Computed values

r2SCAN with semicore states gives a Ga atom (bonded to 4 O at 1.81 to 1.86 Å) in amorphous InGaZnO4 quenched at 270 K/ps (quenched structure 8, no defects) (remark: such values missed their lab check; a learned potential made the glass) a gallium-71 quadrupolar coupling C_Q of -14.9 MHz.